Computed values

With r²SCAN, we obtain for Sc2NiPtGa4 (space group Amm2, orthorhombic) a density of states at the Fermi level of 0.36 per eV per atom. Calculations on PbB4O7 (space group Pmn21) with r²SCAN yield a 2p-projected electron count per O site in the occupied bands of 4.9 and an occupied O 2p band centre relative to the VBM of -4.06 eV. With r²SCAN, we obtain for Rb2Cd2TeO6 (space group C2/m, monoclinic) a ⟨V_Bader⟩(Rb) of 24.2 Å³, a ⟨V_Bader⟩(Cd) of 15.2 Å³, a ⟨V_Bader⟩(Te) of 8.9 Å³ and a ⟨V_Bader⟩(O) of 15.0 Å³. Calculations on RaUBr6 (space group Cc, monoclinic) with r2SCAN+rVV10 yield a local magnetic moment on U of 1.94 μ_B.